Computed values

Compound	Symmetry	Method	Energy of formation [eV/atom]
KLaVWO6	R-3	hybrid DFT (HSE06)	-2.64
SrFeF5	C2/c	DFT (r2SCAN)	-3.30